Calculated properties

Calculations on CaY2Se2S2 (space group P2/m, monoclinic) with r2SCAN+rVV10 yield an average volume per atom of 26.7 A^3/atom.
With r2SCAN+U, we obtain for K2CoSi3O8 (space group P1, triclinic) a DOS effective mass md* of the conduction band of 0.31 m0, a conduction-band effective DOS at 300 K of 4.3e+18 cm^-3, a separation between the lowest conduction band and the next one of the same spin of 2.96 eV, an energy distance to the bottom of the conduction band of opposite spin of 0.11 eV, a hole mass of 47 m0 and a hole DOS effective mass of 14 m0.
With r²SCAN, we obtain for ScPd2Si3 (space group C2/m, monoclinic) a resistivity–mean free path product along the worst axis of 29.1 ×10⁻¹⁶ Ω m².
With r2SCAN+rVV10, we obtain for SrCa2SnSe4 (space group P2/m) a computed minimum direct band gap of 2.11 eV and a computed fundamental gap including spin–orbit effects of 1.97 eV.
With r2SCAN+rVV10, we obtain for CsInO (space group Cmce, orthorhombic) an O 2p orbital occupancy per atom of 5.1 and an oxygen 2p band centre (filled states only, Fermi level at zero) of -3.66 eV.
Calculations on Na4Ti5O12 (space group C2/m, monoclinic) with r²SCAN yield a bulk elastic modulus of 92 GPa.
With r2SCAN+U, we obtain for MgFe2SnO6 (space group R3, rhombohedral) a Nv at 300 K of 1.4e+20 cm^-3, an energy offset ΔE to the next same-spin valence band of 0.00 eV and a magnitude of the VBM offset between spin channels of 0.06 eV.
Calculations on AuIn5Se8 (space group C2, monoclinic) with r2SCAN+rVV10 shifted to the HSE06 gap yield a computed absorption onset relative to the band gap of 0.14 eV, a lowest photon energy with direct absorption coefficient α_dir ≥ 10 μm⁻¹ of 2.32 eV, a linear absorption coefficient (direct transitions, 589 nm) of 5.9 per μm and an ideal PCE at 0.5 μm absorber thickness (direct transitions only) of 21.3 %.
Calculations on LaPO4 (lanthanum phosphate) (space group Pnma, orthorhombic) with r²SCAN yield a conduction-band effective mass along b of 9.0 m0, an electron effective mass along [001] of 11 m0 and an electron m* (∥ a) of 36 m0.
Calculations on Sr8P5H (space group I-4) with r2SCAN+rVV10 yield an ab-plane hole mass of 1.1 m0 and a hole effective mass along c of 1.6 m0.
Calculations on Hf3Ga2Al4 (space group C2/m, monoclinic) with r²SCAN yield an unscreened free-electron (Drude) plasma energy of 2.97 eV, a lowest unscreened intraband plasma energy over electric-field directions of 2.69 eV, an energy of the lowest plasmon mode of 16.38 eV, an opaque-surface solar absorptance α_sol of 43 %, a fraction of daylight transmitted by a 10-nm-thick film of 20 % and a spectral width of the indefinite-permittivity range of 0.00 eV.
Calculations on Mg4AuBi (space group Pmc21) with HSE06 yield a computed fundamental gap including spin–orbit effects of 0.00 eV.
With r²SCAN, we obtain for Pd3In2 (space group P6_3/mmc, hexagonal) an average volume per atom of 18.6 A^3/atom.
Calculations on Sr2Rh4Ge3Sb (space group P-4m2, tetragonal) with r²SCAN yield an average Bader volume per Sr atom of 17.6 Å^3, an average Bader volume per Rh atom of 21.2 Å^3, an average Bader volume per Ge atom of 17.9 Å^3 and an average Bader volume per Sb atom of 21.4 Å^3.
Calculations on Sc6Zn5Si (space group Cmmm) with r²SCAN yield a bulk elastic modulus of 85 GPa.
With r2SCAN + spin-orbit coupling, we obtain for NaLiCdF4 (space group Imma, orthorhombic) a spin splitting ΔEVB of 0.00 meV, a valence-band spin-splitting strength αv of 0.00 eV Å, a conduction-band spin splitting of 0.00 meV and a CB spin-splitting coefficient α of 0.00 eV Å.
Calculations on BaLaAl4 (space group F-43m) with r²SCAN yield a Re(ε) at 633 nm of -5.0 and an imaginary permittivity ε″ at 633 nm of 19.
With r²SCAN, we obtain for BaLaCdTaO6 (space group Cm, monoclinic) a Ta quadrupolar coupling magnitude of 296 MHz and a highest-frequency Ta NQR line of 62.6 MHz.
Calculations on ZrTiF6 (space group R-3m, rhombohedral) with r2SCAN+U yield a Curie-Weiss temperature θCW of -17 K.
With r²SCAN, we obtain for Sc3MgGa12 (space group P4/mmm, tetragonal) an avg. Bader charge (Sc) of 1.41 e, an avg. Bader charge (Mg) of 1.60 e and an avg. Bader charge (Ga) of -0.49 e.
With r²SCAN, we obtain for BaAuGa3 (space group I4mm, tetragonal) a Ba 5p orbital occupancy per atom of 5.9, a barium 5p band centre (filled states only, Fermi level at zero) of -13.41 eV, an Au 5d orbital occupancy per atom of 9.6, a gold 5d band centre (filled states only, Fermi level at zero) of -4.99 eV, a Ga 4s orbital occupancy per atom of 1.3 and a gallium 4s band centre (filled states only, Fermi level at zero) of -6.03 eV.
With r²SCAN, we obtain for Ti3Ni2RhGa3 (space group P-62m) a ħω_p of 2.31 eV, an rms Fermi velocity ⟨v_F²⟩^(1/2) of 2.57 ×10⁵ m/s, a λ × ρ0 of 25.6 ×10⁻¹⁶ Ω m², a smallest intraband plasma frequency of 1.32 eV, a highest plasma frequency ωp in any direction of 3.55 eV and a ρλ product along the best axis of 11.0 ×10⁻¹⁶ Ω m².
With r2SCAN+rVV10, we obtain for Ta2PdSe2S4 (space group C2/m) a density of states at the Fermi level with spin-orbit coupling of 0.05 per eV per atom.
With r²SCAN, we obtain for BaSnRuO6 (space group P-31c, trigonal) an effective mass of conduction electrons within the a–b plane of 5.9 m0 and an electron effective mass along [001] of 26 m0.